1. ReClF3 [P-1]: r²SCAN+rVV10 effective mass of electrons along the crystallographic c axis 2.4 m_e
2. Ge1 O5 Sn3 [P2_1, monoclinic]: DFT (r2SCAN) conduction-band effective mass at 10° from the normal to the (001) plane 0.56 m_e, effective electron mass at 10° to the a direction 0.70 m_e, effective mass of electrons along the crystallographic b axis 1.8 m_e
3. tin tetrafluoride [Ccce, orthorhombic]: r²SCAN+rVV10 electron effective mass along the a axis 0.45 m_e, effective mass of electrons along the crystallographic c axis 0.46 m_e, effective mass of electrons along the crystallographic b axis 0.86 m_e
4. Cr2 Mg1 O16 P4 Sb2 [P-1, triclinic]: r²SCAN+U electron effective mass at 6° from the b axis 0.88 m_e, electron effective mass at 31° from [10−1] 3.0 m_e, electron effective mass at 14° from [101] 11 m_e
5. NH4Be(NH3)F3·NH3 [P2_12_12_1, orthorhombic]: r²SCAN+rVV10 electron effective mass along the a axis 0.56 m_e, effective mass of electrons along the crystallographic c axis 0.56 m_e, effective mass of electrons along the crystallographic b axis 0.59 m_e
6. Br2 Cs2 F4 Ti1 [I4/mmm, tetragonal]: r²SCAN+rVV10 ab-plane effective electron mass 18 m_e, effective mass of electrons along the crystallographic c axis 14 m_e
7. C6H2CdN2O4 [P2_1/c, monoclinic]: r²SCAN+rVV10 effective mass of electrons along the crystallographic b axis 1.5 m_e
8. B2 H2 In2 Na2 O18 P4 [P2_1/c, monoclinic]: DFT (r2SCAN) electron effective mass at 12° from [10−1] 0.56 m_e, effective mass of electrons along the crystallographic b axis 0.61 m_e, electron effective mass at 23° from [101] 0.63 m_e
9. SrAc2S4 [I-42d]: r²SCAN+rVV10 ab-plane effective electron mass 0.72 m_e, effective mass of electrons along the crystallographic c axis 0.45 m_e
10. C11H14ClN3O2S [P-1]: r²SCAN+rVV10 effective mass of electrons along the crystallographic b axis 4.3 m_e
11. As1 La1 Te1 [Pnma, orthorhombic]: r²SCAN+rVV10 effective mass of electrons along the crystallographic b axis 0.20 m_e, electron effective mass along the a axis 0.24 m_e, effective mass of electrons along the crystallographic c axis 0.30 m_e
12. lead sulphide [P6_3mc, hexagonal]: r²SCAN+rVV10 ab-plane effective electron mass 0.26 m_e, effective mass of electrons along the crystallographic c axis 0.18 m_e [experimental value: PbS (Fm-3m): electron mass = 0.1 m_e; PbS (halite, Fm-3m): electron mass = 0.16 m_e (density-of-states)]
13. InP4N7 [Pmn21]: DFT (r2SCAN) effective mass of electrons along the crystallographic b axis 0.75 m_e, electron effective mass along the a axis 0.75 m_e, effective mass of electrons along the crystallographic c axis 1.7 m_e
14. Cl8 H2 Tl1 W1 [P-1, triclinic]: r²SCAN+U+rVV10 electron effective mass at 8° from [01−1] 1.1 m_e, electron effective mass at 9° from [011] 2.0 m_e, electron eff. mass (6° off the (100) normal) 13 m_e
15. Br3 Li6 N1 [P2_1/c, monoclinic]: DFT (r2SCAN) effective electron mass at 13° to the a direction 0.40 m_e, electron effective mass perpendicular to that direction 0.37 m_e
16. Au1 Cl4 K2 [P4/mmm, tetragonal]: r²SCAN+rVV10 ab-plane effective electron mass 4.9 m_e